Task: estimate the r2SCAN+U result for Eu2BiFeO7 (space group Imma).
Answer: Fermi-level density of states g(EF) in the presence of SOC 0.35 per eV per atom

Q: What does r2SCAN meta-GGA give for tetragonal Ga2 Ir4 Ni1 Zn1 (space group No. 123)?
A: The Fermi-level density of states g(EF) in the presence of SOC is 0.40 per eV per atom.

Q: What does r2SCAN meta-GGA give for tetragonal Cu1 Hf3 Mn2 (space group No. 123)?
A: The Fermi-level density of states g(EF) in the presence of SOC is 0.87 per eV per atom and the cohesion energy calculated with SO coupling is 4.81 eV/atom.

Task: estimate the r2SCAN meta-GGA result for tetragonal Hf2 N1 Pt1 V1 (space group No. 123).
Answer: Fermi-level density of states g(EF) in the presence of SOC 0.19 per eV per atom and cohesion energy calculated with SO coupling 6.58 eV/atom